DFT results

Calculations on an O atom (neighbours Ga at 1.83 Å (which has 4 O), Ga at 1.89 Å (4 O), Zn at 1.94 Å (4 O)) in amorphous InGaZnO4 of low density (5.24 g/cm³) (defect-free, quenched sample 4) with r²SCAN (remark: not checked against measurements; a learned potential made the glass) yield an initial-state O 1s binding-energy shift (relative to its element's mean in the defect-free film) of -0.17 eV.